Computed values

DFT (r2SCAN) predicts that YCoAl₄ (space group Cmcm, #63) has a bulk modulus B_0 of 100 GPa.
DFT (r2SCAN) predicts that La₆Ni₂₃ (space group Fm3̄m, #225) has a volume of 14.7 Å³/atom.
DFT (r2SCAN) gives Hf₂MnIn (space group P4/mmm, #123) a bulk modulus B_0 of 131 GPa.
DFT (r2SCAN) gives the (111) surface plane of Ba₇Ir₆O₁₉ (space group C2/m, #12) a surface formation energy of 0.84 J m-2.